| formula | symmetry | case | functional | calculated bandgap energy [eV] |
|---|---|---|---|---|
| GeInTe2 | R-3m | [1-100] axis strained uniaxially by -1% | vdW-DF3-opt1 | 0.00 |
| F3Lu | Pm-3m | input structure in space group R-3c | HSE06 | 8.95 |